At the r2SCAN meta-GGA level, MnIrZnGa in F$\bar{4}$3m, #216 shows a Mn 3d partial density of states at the Fermi level per eV per Mn atom of 0.33, an Ir 5d partial density of states at the Fermi level per eV per Ir atom of 0.41, a Zn 3d partial density of states at the Fermi level per eV per Zn atom of 0.009, a Ga 4s partial density of states at the Fermi level per eV per Ga atom of 0.037 and a Ga 4p partial density of states at the Fermi level per eV per Ga atom of 0.23.
According to r2SCAN meta-GGA, Ni2GaAs in P21/c has an abs(C$_{Q}$) for As of 56.1 MHz and a highest As NQR frequency of 28.8 MHz.
At the r2SCAN meta-GGA level, Mg$_{2}$Pd$_{6}$B in P4/mmm, #123 shows an average volume per atom of 14.7 Å³/atom.
According to r2SCAN meta-GGA, dichromium boride in C2/m, #12 has a bulk elastic modulus of 300 GPa.
At the r2SCAN meta-GGA level, Ag$_{5}$Au$_{6}$Bi in Immm, #71 shows an interband contribution to ε$_{2}$ at 3 eV of 8.2 and an interband contribution to ε$_{2}$ at 5 eV of 4.5.
According to r2SCAN meta-GGA, Sc$_{3}$Mn$_{2}$Si$_{3}$ in Cmcm, #63 has a Sc 3d partial density of states at the Fermi level per eV per Sc atom of 0.74, a Mn 3d partial density of states at the Fermi level per eV per Mn atom of 0.78 and a Si 3p partial density of states at the Fermi level per eV per Si atom of 0.20.
At the r2SCAN meta-GGA level, Sr$_{4}$CaTa$_{3}$O$_{12}$ in Im$\bar{3}$m, #229 shows a reflectivity (450 nm) of 10 %, a reflectivity (550 nm) of 7 %, a reflectivity (633 nm) of 8 % and a reflectivity (650 nm) of 8 %.
According to r²SCAN+U+rVV10, molybdenum pentafluoride in C2/c, #15 has an electron DOS effective mass of 11 m₀, an effective density of states at the conduction band edge at 300 K of 8.7e+20 per cm³, an energy difference from the first conduction band to the next with the same spin of 0.35 eV, an energy separation to the opposite-spin conduction band minimum of 0.54 eV, an effective hole mass of 13 m₀ and a density of states effective mass of holes of 13 m₀.